Simulation summary

Compound, Space group, Theory, Result
triclinic C4H14CaN2O7, No. 2, r2SCAN+rVV10, Vzz at the Ca nucleus 1.90 ×10²¹ V/m²; η of the EFG at Ca 0.02; size of the Ca NMR quadrupolar coupling CQ 1.88 MHz; highest-frequency Ca NQR line 0.402 MHz
monoclinic La4CNF2, No. 10, r2SCAN, Vzz at the C nucleus 0.34 ×10²¹ V/m²; η of the EFG at C 0.07; Vzz at the N nucleus 0.45 ×10²¹ V/m²; η of the EFG at N 0.63; size of the N NMR quadrupolar coupling CQ 0.220 MHz; highest-frequency N NQR line 0.200 MHz
monoclinic FeTiTe3, No. 11, r2SCAN+rVV10, Vzz at the Fe nucleus -3.18 ×10²¹ V/m²; η of the EFG at Fe 0.80; Vzz at the Ti nucleus -2.92 ×10²¹ V/m²; η of the EFG at Ti 0.51; size of the Ti NMR quadrupolar coupling CQ 17.4 MHz; highest-frequency Ti NQR line 3.63 MHz
tetragonal Ba5InGe2, No. 140, r2SCAN, Vzz at the In nucleus -10.7 ×10²¹ V/m²; η of the EFG at In 0.00; size of the In NMR quadrupolar coupling CQ 201 MHz; highest-frequency In NQR line 33.4 MHz; Vzz at the Ge nucleus 10.0 ×10²¹ V/m²; η of the EFG at Ge 0.04